First-principles data

r2SCAN+rVV10 predicts that Ag2 Be1 Se4 Sn1 (#82) (at 300 K) has a lattice thermal conductivity (κ$_{l}$) along [100] of 0.77 W/m-K, a LTC along the b-axis of 0.77 W/m-K and a κ$_{ph}$ ∥ c of 0.56 W/m-K.
HSE06+SOC predicts that conduction-band electrons in Ba3 Hf2 O5 S2 (#139) has a maximum PF/τ at 300 K of 8.5 ×10¹⁰ W/(m K² s), a maximum PF/τ at 600 K of 21 ×10¹⁰ W/(m K² s) and a maximum PF/τ at 900 K of 45 ×10¹⁰ W/(m K² s).
DFT-r2SCAN predicts that AgAlGe2O6 (C2/c) has a constant-volume specific heat (Cv, 298 K) of 0.480 J/g·K.
r2SCAN+rVV10 gives Cd1 Cu2 Ge1 Se2 Te2 (#42) (at 300 K) a median free path ℓ of the phonons that carry heat of 99 nm, a median speed of heat-carrying phonons of 1.9 km s⁻¹ and a median relaxation time of heat-carrying phonons of 46 ps.